1. V2O5 (P-1): DFT (r2SCAN) average QTAIM charge of V 2.30 e, average QTAIM charge of O -0.92 e
2. Pd3Au (I4/mmm): DFT (r2SCAN) formation energy from the elements -0.06 eV per atom
3. Cu2Sb2Se5 (C2/m): r2SCAN+rVV10 ρλ product along the least favorable axis 59.7 ×10⁻¹⁶ Ω m²
4. ZnCoF6 (P-31c): r2SCAN+U average QTAIM charge of Zn 1.60 e, average QTAIM charge of Co 2.02 e, average QTAIM charge of F -0.60 e
5. KFeTiSe3 (P2_1/m): DFT (r2SCAN) K 3p electron count per atom (filled states) 6.0, occupied K 3p band centre relative to EF -14.82 eV, Fe 3d electron count per atom (filled states) 6.5, occupied Fe 3d band centre relative to EF -3.32 eV, Ti 3d electron count per atom (filled states) 2.7, occupied Ti 3d band centre relative to EF -2.66 eV
6. C10H20Cl2N2O2Si2 (P2_1/c): r2SCAN+rVV10 C 2p electron count per atom (filled states) 3.0, carbon 2p band centre (filled states only, valence band top at zero) -3.94 eV, O 2p electron count per atom (filled states) 4.6, oxygen 2p band centre (filled states only, valence band top at zero) -3.62 eV, Cl 3p electron count per atom (filled states) 5.6, chlorine 3p band centre (filled states only, valence band top at zero) -0.75 eV
7. Sr3Mn2NbO9 (P-3m1): r2SCAN+U ab-plane effective electron mass 0.79 m_0, electron m* (∥ c) 1.1 m_0
8. NbCuGa (I4/mmm): DFT (r2SCAN) average imaginary part of the interband relative permittivity (800–2500 nm) 26